Calculated properties

| Compound | Symmetry | Method | Electronic DOS in a window of about ±0.2 eV centered on the Fermi energy [states/eV per atom] |
|---|---|---|---|
| Mg1 Nb1 Pt2 | P4/mmm | HSE06 | 0.239 |